DFT-HSE06 run on Ta8Nb (I4/mmm) finished: density of states within about 0.4 eV of the Fermi level = 1.113 states/eV per atom
DFT-PBEsol run on Nb2MoRu4Ag (P4/mmm), neutral Mo-on-Nb antisite (8-fold site), 32-atom cell finished: density of states within about 0.4 eV of the Fermi level = 0.703 states/eV per atom